Relaxed structures from a DFT study of these cases:
- bis(ethylcyclopentadienyl)ruthenium adsorbed on a full inhibitor layer of butyl(dimethylamino)dimethylsilane (bound by SiMe2(nBu)(NMe2) → SiC8H20N* + ½ H2; 1.9 per nm²) on bare Ru(0001)
- the reaction Ru(EtCp)2 → C14H17Ru* + H* (by C-H scission; Ru(EtCp)2 = bis(ethylcyclopentadienyl)ruthenium) at a full inhibitor layer of butyl(dimethylamino)dimethylsilane (bound by SiMe2(nBu)(NMe2) → SiC8H20N* + ½ H2; 1.9 per nm²) on bare Ru(0001)
- bis(ethylcyclopentadienyl)ruthenium adsorbed on a full inhibitor layer of butyl(dimethylamino)dimethylsilane (bound by SiMe2(nBu)(NMe2) → SiC8H20N* + ½ H2; 1.9 per nm²), less one molecule per cell, on bare Ru(0001)
- the reaction Ru(EtCp)2 → C14H17Ru* + H* (by C-H scission; Ru(EtCp)2 = bis(ethylcyclopentadienyl)ruthenium) at a full inhibitor layer of butyl(dimethylamino)dimethylsilane (bound by SiMe2(nBu)(NMe2) → SiC8H20N* + ½ H2; 1.9 per nm²), less one molecule per cell, on bare Ru(0001)

They can include metastable forms and reference structures, such as a clean host or a free molecule. Learned potentials proposed many of the starting structures, and made any amorphous part.

A slab (C38H78N3Ru101Si3), relaxed in r2SCAN+rVV10 with the first 50 atoms held:
223
Lattice="13.485 0 0 -6.7425 11.6784 0 0 0 30" pbc="T T F"
Ru 0 1.557 6
Ru 2.697 1.557 6
Ru 5.394 1.557 6
Ru 8.091 1.557 6
Ru 10.788 1.557 6
Ru -1.349 3.893 6
Ru 1.348 3.893 6
Ru 4.045 3.893 6
Ru 6.742 3.893 6
Ru 9.439 3.893 6
Ru -2.697 6.229 6
Ru 0 6.229 6
Ru 2.697 6.229 6
Ru 5.394 6.229 6
Ru 8.091 6.229 6
Ru -4.046 8.564 6
Ru -1.349 8.564 6
Ru 1.348 8.564 6
Ru 4.045 8.564 6
Ru 6.742 8.564 6
Ru -5.394 10.9 6
Ru -2.697 10.9 6
Ru 0 10.9 6
Ru 2.697 10.9 6
Ru 5.394 10.9 6
Ru 1.348 0.779 8.126
Ru 4.045 0.779 8.126
Ru 6.742 0.779 8.126
Ru 9.439 0.779 8.126
Ru 12.136 0.779 8.126
Ru 0 3.114 8.126
Ru 2.697 3.114 8.126
Ru 5.394 3.114 8.126
Ru 8.091 3.114 8.126
Ru 10.788 3.114 8.126
Ru -1.349 5.45 8.126
Ru 1.348 5.45 8.126
Ru 4.045 5.45 8.126
Ru 6.742 5.45 8.126
Ru 9.439 5.45 8.126
Ru -2.697 7.786 8.126
Ru 0 7.786 8.126
Ru 2.697 7.786 8.126
Ru 5.394 7.786 8.126
Ru 8.091 7.786 8.126
Ru -4.046 10.121 8.126
Ru -1.349 10.121 8.126
Ru 1.348 10.121 8.126
Ru 4.045 10.121 8.126
Ru 6.742 10.121 8.126
Ru 10.794 1.549 10.247
Ru 2.697 1.55 10.247
Ru 5.384 1.567 10.249
Ru 4.043 3.896 10.226
Ru -2.699 6.214 10.242
Ru -4.057 8.559 10.232
Ru -1.334 8.56 10.249
Ru 6.744 8.566 10.244
Ru 0.004 10.893 10.249
Ru -0.003 1.556 10.254
Ru 8.099 1.556 10.255
Ru -1.345 3.89 10.26
Ru 1.347 3.893 10.256
Ru 6.732 3.901 10.256
Ru 9.438 3.891 10.257
Ru -0.001 6.239 10.259
Ru 2.691 6.23 10.252
Ru 5.394 6.216 10.258
Ru 8.084 6.223 10.251
Ru 1.342 8.563 10.256
Ru 4.043 8.572 10.256
Ru -5.4 10.906 10.256
Ru -2.682 10.904 10.257
Ru 2.709 10.898 10.257
Ru 5.392 10.903 10.267
Ru 1.383 0.787 12.283
Ru 4.021 0.796 12.302
Ru 6.735 0.752 12.288
Ru 9.421 0.763 12.284
Ru 0.02 3.137 12.29
Ru 2.703 3.11 12.292
Ru 8.083 3.095 12.315
Ru 10.79 3.136 12.293
Ru -1.357 5.417 12.296
Ru 1.371 5.424 12.296
Ru 4.012 5.442 12.287
Ru 9.465 5.441 12.291
Ru -2.737 7.782 12.281
Ru 2.707 7.753 12.287
Ru 5.388 7.777 12.276
Ru 8.073 7.79 12.271
Ru -4.028 10.134 12.31
Ru -1.389 10.082 12.341
Ru 1.338 10.14 12.291
Ru 6.766 10.109 12.306
Ru 12.146 0.804 12.395
Ru 5.436 3.091 12.352
Ru 6.731 5.495 12.396
Ru 0.03 7.768 12.419
Ru 4.042 10.113 12.363
C -2.531 9.24 14.011
C 6.627 2.727 14.139
H -2.911 8.142 14.128
H 7.762 2.935 14.223
H -3.385 9.816 14.445
H 7.433 9.894 14.434
C 3.937 10.058 14.513
H 6.543 1.712 14.565
N 12.16 0.948 14.687
H 3.328 2.482 14.748
H 11.06 2.762 14.685
N 6.71 5.602 14.704
H 8.46 6.778 14.729
N -0.099 7.725 14.742
H 6.27 7.658 14.691
H 0.79 1.117 14.756
H 10.07 1.293 14.837
H -0.082 2.659 14.79
H 0.028 5.619 14.832
H -1.632 6.241 14.784
H 3.948 9.006 14.82
H 2.972 10.467 14.844
H 3.723 4.847 14.888
H 8.757 5.039 14.879
H 4.851 6.617 14.886
H 0.589 10.774 14.884
H 1.885 7.049 14.983
C -0.098 1.619 15.15
C 11.012 1.76 15.143
H 1.694 8.806 15.085
C 8.087 5.851 15.183
C -0.63 6.418 15.193
C 5.897 6.741 15.167
Si 6.032 4.033 15.332
Si -1.175 9.094 15.28
C 1.241 7.856 15.355
C 6.97 10.154 15.404
Si 5.28 10.95 15.39
H -0.918 11.468 15.364
H 3.124 0.177 15.65
C -0.217 10.661 15.623
C 4.188 4.225 15.667
C 3.386 2.926 15.757
H -5.8 10.8 15.92
H 2.348 3.156 16.037
H 6.908 9.222 15.972
H -0.037 1.631 16.249
H 11.017 1.885 16.236
H 8.119 5.961 16.275
H -0.679 6.367 16.287
H 5.972 6.861 16.259
H 8.798 0.283 16.442
H 4.979 1.644 16.433
H 1.18 7.776 16.452
H 4.105 4.786 16.61
C 3.133 0.588 16.666
H 7.391 1.284 16.663
C 3.942 1.873 16.706
H -2.629 7.71 16.776
H 4.452 8.512 16.795
C -1.972 8.574 16.9
H 2.097 0.771 16.958
H 7.879 3.62 17.015
C 6.81 3.842 17.046
C 0.318 10.88 17.038
C 7.938 0.444 17.1
H -0.827 3.379 17.07
C 4.912 11.219 17.239
H -2.582 9.402 17.27
H -3.205 11.509 17.341
H 10.092 4.148 17.393
H 0.899 10.013 17.377
H 3.871 11.532 17.356
H 12.256 0.39 17.591
H 6.323 3.043 17.606
H 6.674 4.763 17.624
H 3.978 2.27 17.73
C -1.177 4.16 17.726
H 1.563 5.469 17.74
H -1.245 8.325 17.678
H -0.516 10.978 17.744
C 4.302 8.804 17.838
C -2.534 4.574 17.89
H 3.245 9.089 17.913
H 6.225 9.723 18.102
C 5.17 10.017 18.156
C 8.405 0.809 18.499
H 9.091 1.66 18.481
H 1.473 3.884 18.472
C -0.34 4.98 18.548
H 4.001 6.742 18.451
C 1.155 4.923 18.603
H 0.637 1.737 18.721
H 5.647 7.334 18.689
C 4.591 7.614 18.741
C -2.549 5.652 18.826
H 2.183 11.651 18.976
H 7.557 1.075 19.137
C -1.201 5.904 19.229
H -3.423 6.187 19.166
H 4.996 10.301 19.203
H 0.299 0.188 19.493
H 1.944 0.819 19.487
C 0.893 1.1 19.572
H 11.477 0.974 19.747
Ru -1.748 3.883 19.814
H 4.363 7.839 19.786
H 2.816 5.306 19.946
C 1.743 5.49 19.889
H -0.887 6.659 19.934
H 1.592 6.57 19.953
C 11.524 1.802 20.439
H 9.37 2.383 20.653
H 1.266 5.034 20.759
C 0.627 1.829 20.881
C 10.403 2.549 20.916
C -0.771 2.343 21.026
H 1.322 2.668 20.988
H 0.84 1.153 21.72
C 10.89 3.559 21.798
C -1.175 3.433 21.863
H 10.291 4.292 22.317
H -0.509 4.052 22.447

A slab (C38H78N3Ru101Si3), relaxed in r2SCAN+rVV10 with the first 50 atoms held:
223
Lattice="13.485 0 0 -6.7425 11.6784 0 0 0 30" pbc="T T F"
Ru 0 1.557 6
Ru 2.697 1.557 6
Ru 5.394 1.557 6
Ru 8.091 1.557 6
Ru 10.788 1.557 6
Ru -1.349 3.893 6
Ru 1.348 3.893 6
Ru 4.045 3.893 6
Ru 6.742 3.893 6
Ru 9.439 3.893 6
Ru -2.697 6.229 6
Ru 0 6.229 6
Ru 2.697 6.229 6
Ru 5.394 6.229 6
Ru 8.091 6.229 6
Ru -4.046 8.564 6
Ru -1.349 8.564 6
Ru 1.348 8.564 6
Ru 4.045 8.564 6
Ru 6.742 8.564 6
Ru -5.394 10.9 6
Ru -2.697 10.9 6
Ru 0 10.9 6
Ru 2.697 10.9 6
Ru 5.394 10.9 6
Ru 1.348 0.779 8.126
Ru 4.045 0.779 8.126
Ru 6.742 0.779 8.126
Ru 9.439 0.779 8.126
Ru 12.136 0.779 8.126
Ru 0 3.114 8.126
Ru 2.697 3.114 8.126
Ru 5.394 3.114 8.126
Ru 8.091 3.114 8.126
Ru 10.788 3.114 8.126
Ru -1.349 5.45 8.126
Ru 1.348 5.45 8.126
Ru 4.045 5.45 8.126
Ru 6.742 5.45 8.126
Ru 9.439 5.45 8.126
Ru -2.697 7.786 8.126
Ru 0 7.786 8.126
Ru 2.697 7.786 8.126
Ru 5.394 7.786 8.126
Ru 8.091 7.786 8.126
Ru -4.046 10.121 8.126
Ru -1.349 10.121 8.126
Ru 1.348 10.121 8.126
Ru 4.045 10.121 8.126
Ru 6.742 10.121 8.126
Ru 4.042 3.898 10.233
Ru 9.443 3.891 10.247
Ru -2.691 6.215 10.246
Ru -4.061 8.556 10.238
Ru 4.036 8.554 10.242
Ru -5.398 10.905 10.242
Ru 0.004 10.889 10.24
Ru 2.684 10.906 10.234
Ru 5.401 10.909 10.247
Ru 0.002 1.549 10.261
Ru 2.697 1.555 10.255
Ru 5.385 1.564 10.25
Ru 8.1 1.551 10.251
Ru 10.798 1.551 10.251
Ru -1.346 3.89 10.254
Ru 1.347 3.89 10.257
Ru 6.735 3.904 10.252
Ru -0.002 6.238 10.263
Ru 2.698 6.225 10.254
Ru 5.397 6.211 10.277
Ru 8.079 6.226 10.257
Ru -1.337 8.562 10.251
Ru 1.342 8.564 10.255
Ru 6.754 8.569 10.25
Ru -2.681 10.904 10.26
Ru 9.434 0.749 12.283
Ru 1.379 0.778 12.295
Ru 4.003 0.8 12.307
Ru 6.732 0.758 12.301
Ru 0.015 3.132 12.296
Ru 2.7 3.103 12.303
Ru 5.434 3.08 12.349
Ru 8.099 3.071 12.287
Ru 10.799 3.136 12.288
Ru -1.35 5.413 12.3
Ru 1.37 5.42 12.297
Ru 4.018 5.433 12.307
Ru 9.47 5.443 12.291
Ru 2.693 7.746 12.288
Ru -2.727 7.784 12.29
Ru 5.395 7.789 12.294
Ru 8.084 7.786 12.287
Ru -4.041 10.131 12.306
Ru -1.388 10.083 12.344
Ru 1.343 10.144 12.287
Ru 4.02 10.1 12.279
Ru 6.686 10.104 12.347
Ru 12.148 0.812 12.401
Ru 6.762 5.466 12.413
Ru 0.042 7.788 12.406
C 6.691 2.523 14.044
C -2.484 9.241 14.007
C 5.346 9.606 14.008
H 7.841 2.688 14.136
H -2.863 8.138 14.123
H 4.203 9.865 14.113
H 5.364 8.583 14.428
H -3.337 9.817 14.44
H 6.593 1.5 14.471
H 8.881 6.305 14.646
N 12.179 0.808 14.727
H 8.969 4.532 14.713
N 7 5.351 14.737
H 2.191 7.599 14.734
N 0.101 7.909 14.75
H 10.597 2.198 14.768
H 10.072 0.51 14.874
H 0.66 1.596 14.942
H -0.63 2.805 14.872
H 3.871 4.514 14.931
H 0.619 5.867 14.889
H 1.705 9.304 14.859
H -1.119 6.178 14.978
C 8.432 5.407 15.095
H 5.327 6.583 15.113
H 6.9 7.413 15.096
C 10.84 1.22 15.204
C 1.461 8.291 15.186
H -5.116 11.253 15.19
C -0.36 1.813 15.262
Si 6.233 3.807 15.312
C -0.139 6.549 15.29
Si -1.167 9.101 15.32
Si 5.897 10.818 15.299
C 6.374 6.504 15.404
H 0.422 11.036 15.371
H -1.257 11.471 15.43
H 3.61 2.135 15.563
H -5.51 9.613 15.671
C 4.45 4.118 15.777
C -5.797 10.662 15.806
C -0.52 10.783 15.871
H 1.691 3.45 16.2
H 8.566 5.467 16.181
H 10.821 1.313 16.298
H 1.563 8.222 16.279
H -0.411 1.843 16.36
C 3.756 2.884 16.355
H -0.081 6.543 16.386
H 10.68 4.177 16.468
H 4.464 4.9 16.549
H 6.447 6.418 16.5
H -2.552 7.398 16.512
H 4.731 8.336 16.608
H 3.815 10.628 16.651
H 8.154 3.126 16.808
C -2.047 8.326 16.791
C 7.097 3.376 16.936
C 4.881 10.471 16.857
H -5.661 10.92 16.86
C 2.409 3.213 16.995
H 4.391 2.413 17.116
H -2.818 9.028 17.125
H 1.866 1.145 17.307
H 6.611 2.507 17.386
H -0.28 3.993 17.379
C -2.441 4.578 17.404
C 5.07 9.043 17.374
C -0.427 11.038 17.38
H 6.137 8.831 17.53
H 6.455 0.434 17.551
H 2.51 4.126 17.596
H -1.409 8.102 17.649
H 1.656 10.567 17.606
H 5.147 11.189 17.643
H 7.031 4.19 17.666
C 1.906 2.077 17.873
C -1.101 4.473 17.889
H -1.376 10.782 17.865
H 0.588 9.222 17.951
C 0.705 10.304 18.086
H 9.9 1.005 18.247
H 0.911 2.27 18.28
H 9.234 5.552 18.315
H 4.075 6.617 18.342
C 10.286 5.31 18.373
H 3.253 8.977 18.513
H 2.584 1.919 18.717
C 4.313 8.747 18.664
C 4.467 7.297 19.105
C 10.208 1.486 19.163
C -1.034 5.143 19.151
Ru 11.029 3.502 19.3
H 5.52 7.043 19.26
H 12.363 0.897 19.359
C -2.336 5.658 19.464
H 4.661 9.423 19.454
H -3.072 8.343 19.635
C 0.768 10.625 19.573
H 7.642 0.019 19.736
C 11.508 1.423 19.758
H 8.344 2.541 19.818
H -0.157 5.243 19.774
C 9.377 2.289 20.005
H 3.935 7.094 20.036
H 1.6 10.116 20.064
H -0.156 10.324 20.073
H -1.419 8.161 20.215
C -2.465 7.965 20.459
H 0.637 3.047 20.621
C -2.701 6.467 20.668
H 0.7 1.308 20.892
H 9.734 6.289 20.915
C 11.49 2.183 20.975
C 10.166 2.714 21.119
C 0.51 2.269 21.376
H -2.716 8.531 21.359
H -2.115 6.118 21.523
H 9.832 3.342 21.933
C -0.889 2.325 21.974
H 1.269 2.405 22.147
H -1.027 3.268 22.512
H 12.491 1.53 22.723

A slab (C24H60N3Ru100Si3), relaxed in r2SCAN+rVV10 with the first 50 atoms held:
190
Lattice="13.485 0 0 -6.7425 11.6784 0 0 0 27.5" pbc="T T F"
Ru 0 1.557 6
Ru 2.697 1.557 6
Ru 5.394 1.557 6
Ru 8.091 1.557 6
Ru 10.788 1.557 6
Ru -1.349 3.893 6
Ru 1.348 3.893 6
Ru 4.045 3.893 6
Ru 6.742 3.893 6
Ru 9.439 3.893 6
Ru -2.697 6.229 6
Ru 0 6.229 6
Ru 2.697 6.229 6
Ru 5.394 6.229 6
Ru 8.091 6.229 6
Ru -4.046 8.564 6
Ru -1.349 8.564 6
Ru 1.348 8.564 6
Ru 4.045 8.564 6
Ru 6.742 8.564 6
Ru -5.394 10.9 6
Ru -2.697 10.9 6
Ru 0 10.9 6
Ru 2.697 10.9 6
Ru 5.394 10.9 6
Ru 1.348 0.779 8.126
Ru 4.045 0.779 8.126
Ru 6.742 0.779 8.126
Ru 9.439 0.779 8.126
Ru 12.136 0.779 8.126
Ru 0 3.114 8.126
Ru 2.697 3.114 8.126
Ru 5.394 3.114 8.126
Ru 8.091 3.114 8.126
Ru 10.788 3.114 8.126
Ru -1.349 5.45 8.126
Ru 1.348 5.45 8.126
Ru 4.045 5.45 8.126
Ru 6.742 5.45 8.126
Ru 9.439 5.45 8.126
Ru -2.697 7.786 8.126
Ru 0 7.786 8.126
Ru 2.697 7.786 8.126
Ru 5.394 7.786 8.126
Ru 8.091 7.786 8.126
Ru -4.046 10.121 8.126
Ru -1.349 10.121 8.126
Ru 1.348 10.121 8.126
Ru 4.045 10.121 8.126
Ru 6.742 10.121 8.126
Ru 2.696 1.549 10.247
Ru 10.795 1.548 10.245
Ru 5.384 1.567 10.249
Ru 4.044 3.896 10.227
Ru -2.698 6.214 10.241
Ru 8.084 6.224 10.248
Ru -4.057 8.559 10.233
Ru -1.334 8.561 10.249
Ru 6.743 8.566 10.244
Ru 0.004 10.894 10.25
Ru -0.002 1.554 10.255
Ru 8.098 1.556 10.255
Ru -1.346 3.889 10.258
Ru 1.347 3.893 10.255
Ru 6.731 3.901 10.256
Ru 9.438 3.892 10.255
Ru -0.001 6.239 10.257
Ru 2.691 6.23 10.251
Ru 5.394 6.216 10.257
Ru 1.341 8.564 10.256
Ru 4.043 8.572 10.255
Ru -5.4 10.906 10.259
Ru -2.681 10.903 10.26
Ru 2.709 10.897 10.257
Ru 5.393 10.904 10.268
Ru 1.385 0.787 12.286
Ru 4.018 0.796 12.303
Ru 6.737 0.751 12.29
Ru 9.419 0.76 12.282
Ru 0.022 3.134 12.291
Ru 2.701 3.109 12.292
Ru 8.081 3.096 12.313
Ru 10.79 3.137 12.289
Ru -1.358 5.418 12.293
Ru 1.373 5.425 12.293
Ru 4.013 5.443 12.287
Ru 9.464 5.441 12.288
Ru -2.736 7.781 12.283
Ru 2.706 7.753 12.286
Ru 5.388 7.777 12.275
Ru 8.073 7.79 12.268
Ru -4.027 10.135 12.311
Ru -1.385 10.083 12.348
Ru 1.337 10.14 12.292
Ru 6.766 10.113 12.309
Ru 12.143 0.808 12.396
Ru 5.437 3.09 12.356
Ru 6.732 5.498 12.395
Ru 0.03 7.764 12.417
Ru 4.041 10.114 12.365
C -2.519 9.23 14.014
C 6.641 2.732 14.137
H -2.908 8.132 14.12
H 7.777 2.947 14.217
H -3.374 9.806 14.448
H 7.381 9.841 14.407
C 3.94 10.066 14.518
H 6.566 1.719 14.569
H 10.915 2.735 14.635
N 12.107 0.982 14.695
H 3.308 2.514 14.75
H -0.212 2.745 14.748
N 6.718 5.615 14.7
H 8.471 6.788 14.709
N -0.092 7.699 14.75
H 6.288 7.675 14.703
H 9.997 1.22 14.809
H 0.038 5.593 14.787
H -1.622 6.216 14.783
H 3.975 9.013 14.822
H 0.722 1.246 14.865
H 3.747 4.859 14.881
H 8.763 5.049 14.871
H 4.863 6.636 14.878
H 2.968 10.453 14.856
H 0.585 10.758 14.944
H 1.897 7.027 14.963
C 10.912 1.74 15.113
H 1.701 8.781 15.084
C -0.204 1.732 15.178
C 8.097 5.865 15.171
C -0.614 6.382 15.179
C 5.907 6.756 15.167
Si 6.05 4.042 15.329
C 1.254 7.827 15.35
Si -1.174 9.059 15.292
C 6.969 10.191 15.372
Si 5.275 10.975 15.39
H -0.927 11.43 15.443
H 3.037 0.223 15.654
C 4.209 4.238 15.663
C -0.222 10.619 15.677
C 3.399 2.945 15.761
H -5.771 10.869 15.794
H 6.933 9.307 16.016
H 2.374 3.179 16.076
H 10.897 1.894 16.202
H 4.989 1.618 16.346
H -0.216 1.832 16.274
H 8.132 5.984 16.262
H -0.641 6.304 16.274
H 5.975 6.867 16.261
H 1.206 7.736 16.446
H 8.738 0.306 16.578
H 4.131 4.807 16.601
C 3.127 0.613 16.674
C 3.975 1.874 16.677
H -2.664 7.655 16.734
H 4.294 8.503 16.821
H 7.284 1.223 16.869
C -1.996 8.504 16.894
H 2.118 0.821 17.041
H 7.908 3.624 16.996
C 6.84 3.85 17.035
C 0.304 10.788 17.102
C 7.871 0.381 17.245
C 4.924 11.219 17.246
H -2.603 9.328 17.278
H -3.187 11.51 17.305
H 0.917 9.926 17.393
H 3.901 11.585 17.373
H 12.314 0.347 17.614
H 6.35 3.055 17.6
H 6.712 4.77 17.614
H 4.077 2.261 17.699
H -1.281 8.232 17.676
H -0.533 10.814 17.81
C 4.16 8.841 17.854
H 3.129 9.211 17.909
H 6.148 9.628 18.079
C 5.116 9.992 18.149
H 3.653 6.85 18.571
C 8.322 0.659 18.67
H 8.928 1.565 18.733
H 5.36 7.265 18.737
C 4.344 7.664 18.801
H 2.176 11.51 19.065
H 4.981 10.289 19.197
H 7.461 0.789 19.332
H 4.177 7.962 19.839

A slab (C24H60N3Ru100Si3), relaxed in r2SCAN+rVV10 with the first 50 atoms held:
190
Lattice="13.485 0 0 -6.7425 11.6784 0 0 0 27.5" pbc="T T F"
Ru 0 1.557 6
Ru 2.697 1.557 6
Ru 5.394 1.557 6
Ru 8.091 1.557 6
Ru 10.788 1.557 6
Ru -1.349 3.893 6
Ru 1.348 3.893 6
Ru 4.045 3.893 6
Ru 6.742 3.893 6
Ru 9.439 3.893 6
Ru -2.697 6.229 6
Ru 0 6.229 6
Ru 2.697 6.229 6
Ru 5.394 6.229 6
Ru 8.091 6.229 6
Ru -4.046 8.564 6
Ru -1.349 8.564 6
Ru 1.348 8.564 6
Ru 4.045 8.564 6
Ru 6.742 8.564 6
Ru -5.394 10.9 6
Ru -2.697 10.9 6
Ru 0 10.9 6
Ru 2.697 10.9 6
Ru 5.394 10.9 6
Ru 1.348 0.779 8.126
Ru 4.045 0.779 8.126
Ru 6.742 0.779 8.126
Ru 9.439 0.779 8.126
Ru 12.136 0.779 8.126
Ru 0 3.114 8.126
Ru 2.697 3.114 8.126
Ru 5.394 3.114 8.126
Ru 8.091 3.114 8.126
Ru 10.788 3.114 8.126
Ru -1.349 5.45 8.126
Ru 1.348 5.45 8.126
Ru 4.045 5.45 8.126
Ru 6.742 5.45 8.126
Ru 9.439 5.45 8.126
Ru -2.697 7.786 8.126
Ru 0 7.786 8.126
Ru 2.697 7.786 8.126
Ru 5.394 7.786 8.126
Ru 8.091 7.786 8.126
Ru -4.046 10.121 8.126
Ru -1.349 10.121 8.126
Ru 1.348 10.121 8.126
Ru 4.045 10.121 8.126
Ru 6.742 10.121 8.126
Ru 2.696 1.574 10.233
Ru 1.347 3.892 10.246
Ru 4.042 3.893 10.245
Ru 6.75 3.894 10.243
Ru -2.695 6.219 10.244
Ru 5.395 6.219 10.245
Ru 4.034 8.55 10.237
Ru -4.059 8.562 10.244
Ru -1.336 8.562 10.248
Ru 0.004 10.895 10.224
Ru 2.684 10.904 10.24
Ru 5.398 10.908 10.25
Ru -0.007 1.548 10.286
Ru 5.4 1.554 10.254
Ru 8.095 1.557 10.259
Ru 10.8 1.551 10.269
Ru -1.351 3.892 10.258
Ru 9.441 3.887 10.254
Ru -0.002 6.238 10.266
Ru 2.694 6.225 10.251
Ru 8.088 6.226 10.252
Ru 1.342 8.563 10.258
Ru 6.749 8.571 10.257
Ru -5.402 10.911 10.256
Ru -2.684 10.906 10.252
Ru 1.373 0.794 12.328
Ru 4.049 0.812 12.319
Ru 6.76 0.768 12.291
Ru 9.405 0.787 12.295
Ru -0.032 3.139 12.298
Ru 5.449 3.112 12.283
Ru 8.092 3.107 12.303
Ru 10.789 3.134 12.305
Ru -1.349 5.417 12.3
Ru 1.36 5.419 12.293
Ru 4.037 5.443 12.311
Ru 9.432 5.433 12.302
Ru 6.774 5.453 12.291
Ru 8.091 7.745 12.299
Ru -2.729 7.791 12.293
Ru 2.671 7.753 12.286
Ru 5.415 7.782 12.31
Ru -4.038 10.107 12.295
Ru -1.389 10.09 12.32
Ru 1.338 10.138 12.286
Ru 4.017 10.075 12.278
Ru 6.683 10.091 12.34
Ru 12.124 0.782 12.426
Ru 2.706 3.123 12.369
Ru 0.022 7.794 12.41
C 2.837 1.801 14.035
C -2.52 9.325 14.007
C 5.38 9.409 13.963
H 4.229 9.621 14.084
H 3.726 1.079 14.213
H -2.862 8.234 14.177
H 1.922 1.16 14.263
H 4.773 5.218 14.29
H 5.445 8.345 14.341
H -3.385 9.905 14.413
H 6.148 2.989 14.78
H -0.128 5.8 14.838
N -0.091 7.91 14.757
H 3.184 11.554 14.775
N 11.962 0.501 14.85
H 10.177 1.628 14.859
H -1.72 6.548 14.944
H 1.879 7.173 14.899
H 0.722 10.935 14.893
H 5.921 0.004 15.008
H 1.75 8.933 14.991
C 10.54 0.662 15.229
H -1.169 2.546 15.188
H 0.73 3.609 15.171
H -5.171 11.095 15.168
H 0.267 1.519 15.295
C -0.678 6.645 15.258
C 1.278 7.999 15.3
Si -1.131 9.321 15.263
Si 5.865 10.553 15.341
H 1.79 4.94 15.397
C 4.568 5.12 15.4
C -0.79 1.579 15.534
C -0.188 10.934 15.509
Si 2.984 2.831 15.642
H 3.681 5.709 15.627
C 5.711 3.053 15.797
N 4.444 3.757 15.814
C 1.517 3.975 15.836
H 7.982 9.489 15.792
C -5.825 10.536 15.834
H 5.441 5.589 15.869
H 5.584 2.035 16.166
H 10.409 0.635 16.32
H 6.447 3.562 16.431
H -0.625 6.598 16.354
H 1.275 7.935 16.398
H 12.567 1.523 16.626
H 5.549 7.911 16.62
H 3.873 9.835 16.593
H 3.682 0.722 16.804
H -2.623 8.054 16.822
H 7.256 0.758 16.867
C -1.936 8.897 16.913
C 4.924 9.973 16.871
H -5.694 10.886 16.861
C 0.139 11.408 16.931
C 3.029 1.568 17.037
H 2.057 10.468 17.003
H 2.032 1.16 17.212
H -0.005 4.624 17.23
H -2.526 9.762 17.234
C 0.995 4.174 17.262
C 5.457 8.649 17.428
H -0.772 11.459 17.54
H 2.047 6.012 17.591
H -1.226 8.673 17.714
C 1.19 10.583 17.66
H 4.928 10.736 17.661
H 0.866 3.206 17.762
H 6.469 8.787 17.823
H 0.819 9.571 17.851
H 3.377 2.021 17.968
C 1.903 5.056 18.11
H 3.559 7.925 18.131
H 2.898 4.602 18.175
H 5.139 5.979 18.247
C 4.575 8.055 18.523
H 8.77 0.545 18.8
C 5.103 6.725 19.045
C 1.629 11.22 18.97
H 4.493 8.775 19.345
H 0.361 5.782 19.448
H 6.115 6.836 19.442
C 1.346 5.31 19.503
H 2.403 10.629 19.463
H 0.788 11.314 19.663
H 4.474 6.324 19.841
H 1.23 4.374 20.056
H 1.996 5.964 20.086
